First-principles data

Formula, System, Functional, Remark, "Energy of the transition state less that on the clean surface, both relative to the gas [eV]"
SiH2I2* dissociation to SiHI2* and H* on the Co/Si-terminated CoSi(100) surface with 13.7 preadsorbed Si atoms per nm², 1.17 nm² cell, optB88-vdW//rev-vdW-DF2, the same calculation in rev-vdW-DF2 missed its lab check on clean surfaces' barriers; it binds differently on the clean surface; the clean surface's value is doubtful, 1.52